Simulation summary

Formula  Symmetry  Theory  Remark  Result
monoclinic Cs$_{2}$InGaSe$_{4}$  #5  LDA  -  mean electron effective mass 0.24 m_e
ilmenite-type sodium niobium oxide  #148  r2SCAN  without LO-TO splitting  highest zone-center phonon frequency 795 cm-1
Zr4Pd4LiAg3  Imm2  r2SCAN  -  mean distance from Li to its 10 nearest neighbours 2.870 Å
KGaO2  I-42d  HSE06  -  calculated band gap 4.8 eV